First-principles data

HSE06+D3(BJ) gives a two-dimensional structure of InGeTe₃ [P3̄1m, no. 162] (number of layers: 1) a calculated smallest direct gap of 1.644 eV.
r²SCAN+rVV10+SOC gives MgHg2S3 [Cmc21] a calculated smallest direct gap of 1.073 eV.
DFT-HSE06 predicts that the (010) In₂Ga₂STe₅ surface [Cm, no. 8] (8.3 Å slab) has a calculated band gap of 2.1 eV.
PET-OMat-S (machine-learned potential) predicts that a Be substitutional on Se (BeSe) (site 3 of 3) in HfSe₃ [P2₁/m, no. 11] (1-in-24 replacement) (remark: doubtful: it includes the strain energy of another functional's geometry) has a substitution energy of 1.4 eV.
optB88-vdW predicts that the (110) surface of Sc4ZrRh5 [P4/mmm] (4.5 Å film) (remark: doubtful) has a density of states within about 0.2 eV of the Fermi level of 0.665 states/eV per atom.
PET-OMAD-S (machine-learned potential) gives an Al substitutional on Zn (AlZn) in BaZnGe₃ [I4mm, no. 107] (1-in-5 replacement) a substitution energy of 0.0 eV.
DFT-r2SCAN gives a neutral As vacancy defect (VAs) in Ni₉Ge₂As [P4/mmm, no. 123] (supercell size: 48 atoms, reference: pure elements) a defect formation energy of 2.2 eV.
EAM (force field) gives TaTi2Fe [Ama2] (remark: doubtful: it relaxed to a cell whose proportions differ from the given one's by over 8%) a volume of 16 Å³/atom.